First-principles data

Task: estimate the SevenNet-0 (machine-learned potential) result for orthorhombic Mg2Cd3Se2Te3 in #44.
Answer: formation energy per atom -0.72 eV/atom